Formula; Symmetry; Method; Result
tetragonal Zr2WNi; P4/mmm, No. 123; SevenNet-l3i5 (machine-learned potential); bulk modulus B 161 GPa
tetragonal LaAgAl6; P4/mmm, No. 123; AM05; electronic density of states near the Fermi level (within about 0.2 eV) 0.276 states/eV per atom
orthorhombic CsH2I; Pmmn, No. 59; r2SCAN+D4; conduction-band effective mass 1.15 m₀
orthorhombic CsMgZn3P3; Pmm2, No. 25; DFT (r2SCAN); "mass density 4.157 g/cm^3; nearest-neighbor distance averaged over all atoms 2.600 Å; unit cell dimension a 4.078 Å; unit-cell parameter b 4.179 Å; unit-cell edge length c 10.46 Å; average distance from the P site to its first coordination shell 2.515 Å"